Computed values

We ran HSE03 on ZrNi2Cd3 (P6/mmm) and found that its lowest optical phonon at the zone centre (negative if imaginary) is -54.05 cm⁻¹. We ran DFT (r2SCAN) on Sc4As3N (Pm-3m, cubic) and found that its density is 4.689 g/cm³, its mean distance to the nearest neighbour is 2.646 Å, its lattice constant a is 5.292 Å, its mean distance from N to its 6 nearest neighbours is 2.646 Å and its mean distance from As to its 6 nearest neighbours is 2.646 Å. When CaAg2SnSe4 (I-4) is calculated with DFT-LDA, the volume is 27.6 Å³ per atom. When HfZr2PtS8 (C2/m) is calculated with DFT (PBEsol), the bulk modulus is 42 GPa.